Calculated properties

PBEsol ΔSCF on r²SCAN+rVV10 geometries predicts that a C atom (in C2F3O2; bonded to 3 F and C) of the adsorbed product of the step OH* + CF3COOH → O2CCF3* + H2O on hydroxylated β-Ga2O3(010), with 5.8 terminal OH and 5.8 bridging OH per nm² (coverage 0.73 per nm²) (remark: not checked against measurements; the product may have lower forms) has a core-level C 1s binding-energy shift (relative to C bonded to 3 F and C in gaseous CF3COOH) of -1.46 eV. optB86b-vdW gives a parallel bilayer of WSi2N4 in AbBcBbA BcCaCcB stacking (at -2% biaxial strain, sites lettered from the bottom, anions in capitals) (remark: not checked against measurements) an interlayer spacing between the facing atomic planes of 2.993 Å, an electrostatic potential step (vacuum above minus below) of 111.3 mV, an interlayer shear mode of rigid layers of 14.0 cm-1, an interlayer breathing mode of rigid layers of 27.4 cm-1 and a mean electrostatic potential at the upper layer's atoms minus the lower's of 108.6 mV. PBEsol on r²SCAN+rVV10 geometries gives a free-standing (100) film of 6 cation layers cut from polar orthorhombic (Pca21) Hf0.5Zr0.5O2 (polar axis c, Hf and Zr in alternate planes, 1×2 cell, bare, doped with 1 Zn for Hf and 1 O vacancy per 51 Å² cell, dopants in the second cation layer at the face with the lower vacuum level before doping) (remark: the same calculation in r2SCAN+rVV10 missed its lab check; the doped film is only metastable with the dopants in the middle; includes a rearrangement of a face with the dopants in the middle) a segregation energy from the film's middle (negative if favorable) of -0.593 eV per Zn. DD-PBE0 on HSE06 geometries gives Si on Hf's site next to a vacancy of Hf in HfSiO4 in I41/amd (charge -1, spin 1/2, about C1 symmetry, nucleus: Si with 4 O at 1.61 to 1.70 Å, 1.7 Å from the atom with the most spin) (remark: the isotropic part lacks core polarization) an isotropic ²⁹Si hyperfine coupling a of 32.8 MHz and an axial ²⁹Si hyperfine coupling b (A∥ = a + 2b) of -1.03 MHz. DFT-HSE06 predicts that a complex of a substitutional Li impurity at the Al site and a substitutional Li impurity at the Al site in 2H-AlN (q = -1, S = 1/2, approximately C1 symmetry) (remark: the ground state is unsure) has a net spin on all the Al atoms of 0.04 electrons, a net spin on all the Li atoms of 0.05 electrons and a net spin on all the N atoms of 0.91 electrons. PBEsol on HSE06 geometries predicts that a complex of a substitutional Ga impurity at the Hf site and a substitutional N impurity at the O site in ordered Hf0.5Zr0.5O2 in Pc (polar orthorhombic phase, Hf and Zr in alternate (001) planes, charge +1, spin 1/2, on the O site with 2 Hf and 1 Zr at a mean 2.11 Å, about C1 symmetry, nucleus: Zr with 7 O at 2.04 to 2.31 Å, 3.08 Å from the atom with the most spin) has a quadrupole coupling eQVzz/h of ⁹¹Zr of -42.9 MHz and a net spin on the atom (in its Voronoi cell) of 0.013 electrons. r²SCAN on rescaled PBEsol geometries gives an isolated [100] nanowire with a diameter of 0.59 nm, made of Ni in Fm-3m (longitudinal transport at 300 K, 9 atoms per period) (remark: not checked against measurements) a ballistic conductance of 4.86 G₀, a ballistic conductance per cross-sectional area of 1.38 ×10¹⁵ S/m², a ratio to the bulk's ballistic conductance per area of 0.822, a ratio to the bulk's conductivity (at the same constant relaxation time) of 0.900 and a share of the ballistic conductance in the majority spin channel of 52 %. TASK gives defect complex of C_O and H near the interface of amorphous Al2O3 on amorphous InGaZnO4 (z = 2.8 Å into amorphous InGaZnO4, with z = 0 at interface 1) (remark: one site in one model; a metastable level in HSE06; includes a wider rearrangement of the stack; an unsure charge correction; its depth differs with its charge; the same calculation in HSE06 missed its lab check) a transition level above valence band of amorphous InGaZnO4 (+4/+3) of 1.10 eV. RPBE//rev-vdW-DF2 gives the reaction SiH3CH3* → SiH2CH3* + H* on Si-terminated MnP-type RhSi(011) (axes b < a < c) precovered with 4.4 PF3 per nm² (supercell area of 1.58 nm²) (remark: any barrier to entering the layer is left out) an energy of the transition state relative to the gas-phase reactant of 0.92 eV. r²SCAN on r²SCAN+rVV10 geometries predicts that an O atom (in OH; bonded to H, and to Si of the surface; donating an H bond to N; one of 2 alike) of reacted H2O2 (split into 2 × OH (on Si)) on β-Si3N4 (0001) surface without adsorbates (surface concentration Γ = 0.67 nm⁻²) (remark: the surface is metastable, as it has a lower form; other products may be lower) has a Bader charge of O (ground state) of -1.50 e, a Bader charge of O (with the core hole, counting its charge) of -0.89 e and an adsorbate's gain of Bader electrons with the core hole (which overstates the charge transfer) of 0.27. DFT-PBEsol gives the band of the umbrella of CH3 bonded to Si (3 modes per cell) at the reacting site after the step O-H* + SiMe3(NMe2) → O-SiMe3* + HNMe2 on hydroxylated (001) face of monoclinic-phase ZrO2 with bridge-bonded OH at an areal density of 7.5 nm⁻² (1.1 nm² surface cell) (remark: not checked against measurements; the product may have lower forms; rough, from few k-points) an infrared intensity (per cell, summed over both in-plane directions) of 110 km/mol. harmonic transition-state theory on r²SCAN+rVV10//rev-vdW-DF2 predicts that the reaction Ta((CH3)3CN)(N(CH3)2)2(NH)* + H* → Ta((CH3)3CN)(N(CH3)2)(NH)* + HN(CH3)2* on N-terminated ε-TaN(10-11) (remark: the same calculation in rev-vdW-DF2 missed its lab check on barriers) has a log10 of the forward rate constant in s⁻¹ (200 °C, per site at unit coverages) of -9.8, a log10 of the forward rate constant in s⁻¹ (300 °C, per site at unit coverages) of -5.9, a log10 of the forward rate constant in s⁻¹ (400 °C, per site at unit coverages) of -3.1 and a log10 of the backward rate constant in s⁻¹ (300 °C, per site at unit coverages) of -9.7. r²SCAN on r²SCAN+rVV10 geometries predicts that a Cl atom (in Cl3Ta; bonded to Ta) of the adsorbed product of the step O-H* + O-TaCl4* → (O)2TaCl3* + HCl (earlier: TaCl5 binds at O-H and loses Cl as HCl) on hydroxylated α-Al2O3(0001), with 15.3 bridging OH per nm² (coverage 0.73 per nm²) (remark: the product may have lower forms) has a Bader charge of Cl (ground state) of -0.56 e, a Bader charge of Cl (with the core hole, counting its charge) of 0.10 e and an adsorbate's gain of Bader electrons with the core hole (which overstates the charge transfer) of 0.26. r²SCAN+rVV10 gives a surface Ni atom (bonded to 4 Si, and to N of the adsorbate; 0.2 Å above the adsorbate-free surface's top heavy atom; one of 2 alike) beside intact adsorbed Sn(NMe2)4 on clean NiSi(010) surface (indexed in Pnma with b as the shortest axis) (surface concentration Γ = 0.44 nm⁻²) (remark: the thin slab distorts; the surface is metastable, as it has a lower form; at best metastable, as a reacted form is lower) a shortest bond length Ni-Si of 2.25 Å, a longest bond length Ni-Si of 2.33 Å and a bond length Ni-N (to the adsorbate) of 2.01 Å. DD-RSH-CAM predicts that a substitutional Re impurity at the Ti site in macedonite (TiPbO3) has a distance from the Re atom to its nearest neighbour, O (charge +3) of 1.70 Å, a displacement of the Re atom from the lattice site (charge +3) of 0.25 Å, a distance from the Re atom to its nearest neighbour, O (charge +2) of 1.68 Å, a displacement of the Re atom from the lattice site (charge +2) of 0.23 Å, a distance from the Re atom to its nearest neighbour, O (charge +1) of 1.77 Å and a displacement of the Re atom from the lattice site (charge +1) of 0.26 Å. PBEsol (partly with r²SCAN force constants) + T-matrix predicts that a Ta interstitial defect in 4H-SiC (4H structure, net charge +3) (remark: not checked against measurements; the defect's scattering is probably a little low; a charged defect's resonance can depend on the cell's size; from a small supercell, whose images affect the defect strongly) has a lowest resonant phonon-scattering frequency (sharp or broad, from the scattering phase shifts) of 3.4 THz. r²SCAN-D4/SMD//B3LYP-D4 predicts that Si(OH)3-OH + H2O (H2SO4-assisted) in water, Si-O bond cleavage (microsolvated by 3 additional H2O, c(preassociated etchant) = 1 mol/L, associative path) (remark: this method missed its lab check) has a Gibbs energy barrier at 25 °C (largest rise from the reactants or any minimum reached first) of 59.1 kJ/mol and a log10 of the Eyring rate per bond in s⁻¹ (25 °C, 1 mol/L of preassociated etchant) of 2.4. PW6B95-D3(BJ)//ωB97X-D3(BJ) predicts that the gas-phase silylation Co(tmeda)Cl2 + SiHCl3 → Co(SiCl3)(tmeda)Cl + HCl (tmeda: tetramethylethylenediamine) (remark: not checked against measurements) has an activation enthalpy at 298 K (from separated reactants, quartet path) of 142.4 kJ/mol. TASK predicts that O_i near the a-Al2O3/a-InGaZn4O7 interface (distance to interface 1 = 5.1 Å, in a-Al2O3, CN(Al) = 3 at q = 0, CN(Al) = 3 at q = -2) (remark: one site in one model; the defect moves or rebonds away from this site; the same calculation in HSE06 missed its lab check) has a transition level above valence band of amorphous InGaZn4O7 (0/-1) of 0.61 eV. DFT-r2SCAN predicts that Mg migration by the interstitial mechanism in VN in P-6m2 (remark: not checked against measurements) has a migration barrier (along [001]) of 1.38 eV, a migration barrier (in all three dimensions) of 1.41 eV and a solution energy at the highest saddle (against bulk Mg) of 11.63 eV. PBEsol on HSE06 geometries predicts that an O vacancy (charge 0; 1.6 Å into the amorphous SiO2 from the SiO2/HfO2 interface nearest the channel's upper face; nearest its centre are Si at 1.1 Å, Si at 1.3 Å and O at 2.1 Å) in a stack of HfO2/SiO2 on Si(001) (remark: atoms' shifts narrowly missed their lab check; one small model of the interface) has an initial-state Si 2p binding-energy shift caused by the defect (one atom 1.1 Å from the defect's centre) of 0.04 eV, an initial-state Si 2p binding-energy shift caused by the defect (one atom 1.3 Å from the defect's centre) of -0.02 eV, an initial-state O 1s binding-energy shift caused by the defect (mean over 2 atoms 2.1 Å from the defect's centre) of 0.18 eV, an initial-state O 1s binding-energy shift caused by the defect (one atom 2.3 Å from the defect's centre) of 0.21 eV, an initial-state O 1s binding-energy shift caused by the defect (one atom 2.4 Å from the defect's centre) of 0.22 eV and an initial-state O 1s binding-energy shift caused by the defect (one atom 2.5 Å from the defect's centre) of 1.84 eV. DFT-r2SCAN predicts that P on Si's site with added H near the interface of SiO2 on Si(001) (model 3) (0.3 Å into the Si from interface 1) (remark: one site in one model; the passivant doesn't stay bonded at the defect; this method missed its lab check) has a Si-H bond length (charge state 0) of 1.472 Å, a harmonic Si-H stretch wavenumber (charge state 0) of 2310 cm-1, an anharmonic Si-H stretch wavenumber (charge state 0) of 2252 cm-1, a harmonic Si-D stretch wavenumber (charge state 0) of 1662 cm-1 and an anharmonic Si-D stretch wavenumber (charge state 0) of 1632 cm-1. DFT-HSE06 gives a C dangling bond (backed by three C) near the interface of SiO2 on diamond(111) (0.7 Å into the diamond from interface 1, total charge 0, reaction: C• + H2 → C-H + H) (remark: one path at one site in one model; not checked against measurements) a forward barrier of 0.54 eV, a reverse barrier of 0.56 eV and a reaction energy (final less initial state) of -0.02 eV. transition-state theory on r²SCAN+rVV10 predicts that an isolated Mo adatom on Al(111) whose top layer contains Sn at a fraction of 1/4 (remark: not checked against measurements; a lower route may have been missed; the adatom is metastable, as it's lower once it enters or rearranges the surface; the adatom is partly embedded, or the surface buckles under it; the added element's arrangement is assumed; the prefactor is assumed, and may be tenfold off) has a rate per path of hopping in the easiest direction (25 °C) of 6.6e-10 s⁻¹, a rate per path of hopping in the easiest direction (100 °C) of 2.2e-05 s⁻¹, a rate per path of hopping in the easiest direction (250 °C) of 3.3 s⁻¹ and a rate per path of hopping in the easiest direction (400 °C) of 2600 s⁻¹. PBE0-D3(BJ) gives the gas-phase reaction TaF4(NMe2) → TaHF4 + MeN=CH2 (remark: not checked against measurements; the saddle lies below the separated products) an activation entropy at 298 K and 1 bar (one step) of 1 J/(mol K). HSE06 on r²SCAN geometries gives an O atom (bonded to 3 In, 1 Ga and 1 Zn at 2.07 to 2.43 Å) in a-InGaZnO (In:Ga:Zn = 3:2:1) (defect-free, melt-quenched sample 5) (remark: such values missed their lab check; a learned potential made the glass) a quadrupole coupling C_Q of ¹⁷O of 1.53 MHz. DD-RSH-CAM predicts that a substitutional Hf impurity at the Ga site in ordered Ga0.25Al0.75P in P-43m (chemically ordered alloy) (remark: a further charge may be stable; this method missed its lab check) has a highest stable charge of 1 e and a lowest stable charge of 0.00 e. RPBE//rev-vdW-DF2 gives the elementary step Ti(CH3)Cl3* + AlH2* → Ti(CH3)Cl2* + AlH2Cl* on Al-terminated Al3Ti(110) (remark: this method puts whole depositions too far uphill) a reaction energy (each species adsorbed separately) of -0.11 eV. harmonic transition-state theory on RPBE//rev-vdW-DF2 predicts that the reaction H2* → 2 H* on Si-terminated IrSi(011) (axes b < a < c) precovered with 15.3 Si per nm² (1.57 nm² cell) (remark: the surface itself rearranges; the layer is metastable) has a log10 of the backward rate constant in s⁻¹ (300 °C, per site at unit coverages) of -4.1. DFT-HSE06 predicts that a near-interface H_i at the GaN(1-100)/Si3N4 interface (amorphous Si3N4 layer, 3.4 Å away from interface 2, bonded to 1 nitrogen when the charge is +1 and to 1 silicon when it is -1) (remark: one site in one model; the H stays a proton, with its electrons on the stack's own atoms; this method missed its lab check) has an isotropic Si-29 hyperfine coupling of the atom with the most spin (charge state 0) of -700.2 MHz. PBEsol on r²SCAN+rVV10 geometries gives a tetragonal P4mm PbZr0.5Ti0.5O3(001) ferroelectric capacitor with Cr(001) electrodes under short-circuit boundary conditions (16 cation planes thick, ending in (Zr,Ti)O2 below and PbO above, ordered alloy, bcc Cr strained to fit the film, abrupt single-domain model, at the top electrode) (remark: the same calculation in r2SCAN+rVV10 missed its lab check; sensitive to spin; a band edge may be pinned at the Fermi level; carriers spilled into the film in r2SCAN+rVV10, so barriers and fields reflect a pinned band edge, not the interface; electrons in the film probably pin an interface's barrier; includes any change in the interface's bonding) a change in the electron barrier on polarization switching (pointing away from the electrode minus toward it) of -0.08 eV. r²SCAN ΔSCF predicts that a-InGaZnO (In:Ga:Zn = 1:3:2) (defect-free) (remark: such values missed their lab check; a learned potential made the glass) has a change in the mean binding-energy difference O 1s less Ga 2p (relative to crystalline β-Ga2O3, mean over 8 quenched samples) of -0.17 eV, a change in the mean binding-energy difference O 1s less Ga 2p (relative to crystalline β-Ga2O3, lowest of 8 quenched samples) of -0.27 eV, a change in the mean binding-energy difference O 1s less Ga 2p (relative to crystalline β-Ga2O3, highest of 8 quenched samples) of -0.09 eV, a scatter (1σ) of the change in the mean binding-energy difference O 1s less Ga 2p (over 8 quenched samples) of 0.07 eV, a change in the mean binding-energy difference O 1s less In 3d (relative to crystalline In2O3, mean over 8 quenched samples) of 0.26 eV and a change in the mean binding-energy difference O 1s less In 3d (relative to crystalline In2O3, lowest of 8 quenched samples) of 0.05 eV.